formula & symmetry & case & functional & remark & result \\
\hline
HfNi2Ga & Fm-3m & (110) surface, 6.4 Å film & GGA-PBEsol & - & surface energy 1.87 J/m2 \\
L12 Ni3Sn & - & substitutional zinc impurity at the tin site (ZnSn), 1 out of 8 & SCAN+rVV10 & - & density of states within about 0.4 eV of the Fermi level 0.863 states/eV per atom \\
Au2 Co1 Cu1 Sn4 & P2/m & substitutional cadmium impurity at the copper site (CdCu), 1 out of 4 & HSE & - & density of states within about 0.4 eV of the Fermi level 0.363 states/eV per atom \\
A15 Nb3Pt & - & substitutional zirconium impurity at the platinum site (ZrPt), 1 out of 8 & MS-PBEl & doubtful: it includes the strain energy of another functional's geometry & substitution energy 2.16 eV \\